Computed values

We ran r²SCAN+rVV10 on the etch step (*Si)SiCl3 + *Ge-Cl → *Si-*Ge + SiCl4(g), where the two that stay were already bonded before the step (SiCl4 leaving, with a neighbour's Cl; once the site has reacted with 2 HCl) on Cl/Si0.5Ge0.5(100)-(2×1) at a coverage of one Cl on each dimer atom (initial-state bond distances at the Si site: 2.04, 2.04 and 2.04 Å to Cl, 2.38 Å to another Si, with the 2.38 Å bond breaking, surface cell of 1.22 nm²) (remark: includes the strain of a crowded layer; one random arrangement of the alloy) and found that its Si-Cl distance at the transition state (a bond that the reaction forms) is 2.29 Å, its scissile Ge–Cl bond length in the transition structure is 2.36 Å and its TS bond distance of the Si–Si bond cleaved in the reaction is 3.33 Å.